Simulation summary

PET-OMat-S (machine-learned potential) run on La2CuZn4Ga3 in C222, Li substituting for Zn (site 3 of 3), 1 in 12 finished: substitution energy = 0.50 eV
r²SCAN run on Mg₂MnIr₅B₂ in P4/mbm, no. 127, Ru_Ir center (4-fold site), 1 in 20 (remark: not the ground state) finished: substitution energy = 0.47 eV